DFT results

Q: What does HSE06-D3(BJ) on r2SCAN+rVV10 geometries give for a parallel bilayer of H-WTe2 on H-MoTe2 in AbA CaC stacking (site letters run upward, cations lowercase and anions uppercase, layers constrained to equal in-plane lattice constants) (remark: not checked against measurements; sensitive to the layer spacing, which this method didn't relax)?
A: The ΔE relative to AbA BcB stacking is -4.05 meV per unit cell.

Q: What does rev-vdW-DF2 give for a bilayer of H-MoSTe (Te-Mo-S from the bottom) on WSe2 midway between AbA BcB and AbA CaC stacking (site letters run upward, cations lowercase and anions uppercase, layers constrained to equal in-plane lattice constants) (remark: not checked against measurements; sensitive to the choice of valence shells)?
A: The ΔE relative to AbA BcB stacking is 12.31 meV per unit cell and the van der Waals gap (distance between facing atomic planes) is 3.502 Å.

Task: estimate the r2SCAN+rVV10 result for a bilayer of WSSe (S-W-Se from the bottom) on MoSSe (Se-Mo-S from the bottom) with its upper layer shifted 5/6 of the cell's long diagonal from AbA AbA stacking (sites lettered from the bottom, anions in capitals, strained to a common lattice, AbA BcB is at 1/3) (remark: not checked against measurements).
Answer: ΔE relative to AbA BcB stacking 45.85 meV per unit cell, van der Waals gap (distance between facing atomic planes) 3.445 Å and electrostatic potential difference (vacuum above minus vacuum below) 9.4 mV

Task: estimate the rev-vdW-DF2 result for a MoS2 bilayer in the fully eclipsed AA configuration (AbA AbA) (εxx = εyy = +2%, atomic planes listed from the bottom, A/B/C for anions and a/b/c for cations) (remark: not checked against measurements; sensitive to the choice of valence shells).
Answer: ΔE relative to AbA BcB stacking 77.06 meV per unit cell and van der Waals gap (distance between facing atomic planes) 3.635 Å

Q: What does rev-vdW-DF2 give for a parallel bilayer of H-MoTe2 midway between AbA BcB and AbA CaC stacking (εxx = εyy = -4%, atomic planes listed from the bottom, A/B/C for anions and a/b/c for cations) (remark: not checked against measurements; sensitive to the choice of valence shells)?
A: The ΔE relative to AbA BcB stacking is 17.98 meV per unit cell and the van der Waals gap (distance between facing atomic planes) is 3.667 Å.

Task: estimate the DFT (LDA) result for a bilayer of WSSe (Se-W-S from the bottom) on WSSe (S-W-Se from the bottom) in AbA AbA stacking (stacking sequence read from the bottom up, capital letters denote anions) (remark: not checked against measurements).
Answer: ΔE relative to AbA BcB stacking 60.72 meV per unit cell and van der Waals gap (distance between facing atomic planes) 3.829 Å

Task: estimate the DFT (LDA) result for a bilayer of H-WSTe (Te-W-S from the bottom) on WSe2 in AbA AbA stacking (site letters run upward, cations lowercase and anions uppercase, layers constrained to equal in-plane lattice constants) (remark: not checked against measurements).
Answer: ΔE relative to AbA BcB stacking 60.98 meV per unit cell, van der Waals gap (distance between facing atomic planes) 3.987 Å and electrostatic potential difference (vacuum above minus vacuum below) -1301.5 mV

Q: What does rev-vdW-DF2 give for a MoSe2 bilayer in the fully eclipsed AA configuration (AbA AbA) (εxx = εyy = +2%, atomic planes listed from the bottom, A/B/C for anions and a/b/c for cations) (remark: not checked against measurements; sensitive to the choice of valence shells)?
A: The ΔE relative to AbA BcB stacking is 83.32 meV per unit cell and the van der Waals gap (distance between facing atomic planes) is 3.778 Å.

Q: What does HSE06-D3(BJ) on r2SCAN+rVV10 geometries give for a parallel bilayer of WSe2 midway between AbA BcB and AbA CaC stacking (at -1% biaxial strain, sites lettered from the bottom, anions in capitals) (remark: not checked against measurements; sensitive to the layer spacing, which this method didn't relax)?
A: The ΔE relative to AbA BcB stacking is 26.36 meV per unit cell.

Task: estimate the HSE06-D3(BJ) on r2SCAN+rVV10 geometries result for parallel-stacked bilayer WS2 at the midpoint of the sliding path from AbA BcB to AbA CaC (εxx = εyy = -4%, atomic planes listed from the bottom, A/B/C for anions and a/b/c for cations) (remark: not checked against measurements; sensitive to the layer spacing, which this method didn't relax).
Answer: ΔE relative to AbA BcB stacking 23.19 meV per unit cell

Q: What does r2SCAN+rVV10 give for a bilayer of MoSSe (Se-Mo-S from the bottom) on WSe2 with its upper layer shifted 7/12 of the cell's long diagonal from AbA AbA stacking (sites lettered from the bottom, anions in capitals, strained to a common lattice, AbA BcB is at 1/3) (remark: not checked against measurements)?
A: The ΔE relative to AbA BcB stacking is 8.34 meV per unit cell, the van der Waals gap (distance between facing atomic planes) is 3.355 Å and the electrostatic potential difference (vacuum above minus vacuum below) is -732.7 mV.

Task: estimate the HSE06-D3(BJ) on r2SCAN+rVV10 geometries result for a bilayer of MoSSe (S-Mo-Se from the bottom) in AbA CaC stacking (stacking sequence read from the bottom up, capital letters denote anions) (remark: not checked against measurements; sensitive to the layer spacing, which this method didn't relax).
Answer: ΔE relative to AbA BcB stacking 10.81 meV per unit cell